At the HSE06 level, Ga_{Zn} (site 2 of 4) in ordered ZnS0.75Se0.25 [#26] (1 out of 16) (remark: doubtful: it includes the strain energy of another functional's geometry) shows a substitution energy of 1.88 eV.

According to mBEEF, Nb_{Sr} (10-fold site) in palmierite-type strontium orthovanadate (1 out of 6) (remark: doubtful: it includes the strain energy of another functional's geometry) has a substitution energy of 6.09 eV.

According to r2SCAN+rVV10, In_{Zn} (next to 4 Ag and 8 Zn) in Ag4Zn5 [#139] (1 out of 15) has a substitution energy of 0.37 eV.

According to optB86b-vdW, S_{P} (site 2 of 2) in Al6P2As3Sb [#6] (1 out of 8) (remark: doubtful: it includes the strain energy of another functional's geometry) has a substitution energy of 0.24 eV.

At the r2SCAN level, Sr_{La} in La4Rh [#141] (1 out of 24) shows a substitution energy of 0.43 eV.

At the AM05 level, Sn substituting for In (site 1 of 3) in Pt3In2 [P63/mmc] (1 in 16) (remark: doubtful: it includes the strain energy of another functional's geometry) shows a substitution energy of 0.00 eV.

At the LDA level, Bi substituting for Si (site 2 of 2) in CaZrIr4Si4 [P4/mmm] (1 in 16) (remark: doubtful: it includes the strain energy of another functional's geometry) shows a substitution energy of 3.40 eV.

According to PBEsol, Zr_{Ti} in TiRhPdCu [#47] (1 out of 8) has a substitution energy of -0.20 eV.

At the PBEsol level, Ni_{Pt} (10-fold site) in CaPt4Ga6 [#187] (1 out of 12) shows a substitution energy of 0.90 eV.

At the PBEsol level, Al substituting for Pt (site 1 of 5) in Pt12InSn3 [P4/mmm] (1 in 24) shows a substitution energy of -0.74 eV.

According to PBEsol, Cu substituting for Zn (site 2 of 2) in CdHgZn2Se4 [P1] (1 in 8) has a substitution energy of 1.45 eV.

At the OFR2 level, Na substituting for Sr in SrIrRh2Ga4 [R-3m] (1 in 4) (remark: doubtful: it includes the strain energy of another functional's geometry) shows a substitution energy of 1.42 eV.

At the mBEEF level, Na_{Lu} (site 2 of 2) in X1-lutetium oxyorthosilicate (1 out of 8) (remark: doubtful: it includes the strain energy of another functional's geometry) shows a substitution energy of 9.10 eV.

At the optB88-vdW level, W_{Pd} in palladium (1 out of 27) shows a substitution energy of -1.43 eV.

At the SevenNet-0 (machine-learned potential) level, Pt_{Ag} (site 4 of 7) in Pd3Ag13 [#38] (1 out of 26) shows a substitution energy of 0.06 eV.

According to HSE06, I_{Se} in ordered ZnS0.2Se0.8 [#82] (1 out of 16) (remark: doubtful: it includes the strain energy of another functional's geometry) has a substitution energy of 2.50 eV.

At the HSE06 level, O_{P} in BaCu2P4 [#70] (1 out of 24) shows a substitution energy of -0.98 eV.

According to r2SCAN+SOC, Se substituting for Te in Sc5Si2Te [Fmmm] (1 in 4) (remark: doubtful: it includes the strain energy of another functional's geometry) has a substitution energy of -0.31 eV.

At the r2SCAN+D3(BJ) level, Ge substituting for Al in AgAlSSe [I212121] (1 in 8) shows a substitution energy of 3.10 eV.

According to r2SCAN, Mo_{Zr} in cubic zirconium carbide (1 out of 16) has a substitution energy of 2.18 eV.

At the LDA level, Zn substituting for Al (next to 1 As, 1 Ga and 2 P) in Ga5Al3P5As3 [P1] (1 in 6) (remark: doubtful: it includes the strain energy of another functional's geometry) shows a substitution energy of 1.08 eV.

At the r2SCAN+D3(BJ) level, W_{Si} (site 2 of 2) in silicon diselenide [#14] (1 out of 8) shows a substitution energy of 2.40 eV.

According to r2SCAN+SOC, In_{Zr} (15-fold site) in D88 Zr5Si3 (1 out of 20) (remark: doubtful: it includes the strain energy of another functional's geometry) has a substitution energy of 1.95 eV.

At the PET-OMat-S (machine-learned potential) level, Re_{Ge} in CuAl2-type iron digermanide (1 out of 16) shows a substitution energy of 1.40 eV.